First-principles data

At the DD-PBE0 on HSE06 geometries level, O incorporated on the N sublattice complexed with a missing N atom in c-boron nitride (charge +1, spin 1/2, about Cs symmetry, nucleus: B with 4 N at 1.54 to 1.57 Å, 3.92 Å from the atom with the most spin, mean of 2 alike) (remark: this charge is never the stable one) shows a ¹¹B Fermi contact term A_iso of 6.69 MHz, a b(¹¹B) (A∥ = a + 2b) of 1.33 MHz, a nuclear quadrupole coupling constant of ¹¹B of -0.06 MHz and a site spin magnetisation (Voronoi-cell integration) of 0.009 electrons.